DFT results

## Ca-Pd-Au compound Ca$_{8}$PdAu$_{5}$ [I$\bar{4}$]
r²SCAN results
electronic density of states at the Fermi level N(E$_{F}$): 0.58 per eV per atom